PBE0@PBE gives the neutral O interstitial in Zr3Si3N8 (R3, No. 146) (cell size N_atoms = 28) a calculated widest gap near the Fermi level of 4.670 eV and a calculated gap between filled and empty levels of 4.670 eV.